Computed values

formula  case  theory  remark  +4/+2 transition energy with respect to the valence-band top of monoclinic HfO2 [eV]
interstitial hafnium close to the interface of m-HfO2(001) with amorphous SiO2  1.1 Å from interface 2 in a-SiO2, bonded to 5 O for q = +4 and to 6 O for q = -2  r2SCAN  one site in one model; includes a wider rearrangement of the stack; the defect moves or rebonds away from this site; not converged with the cell's size; the same calculation in HSE06 missed its lab check  2.43